| Formula | Method | Remark | ΔE for moving the solute from its most stable bulk Ir site to the segregation site (negative = downhill) [eV] |
|---|---|---|---|
| N diffusion along the Σ3(112)[11̄0] symmetric tilt GB in fcc Ir | DFT-PBEsol | the same calculation in r2SCAN missed its lab check | -0.83 |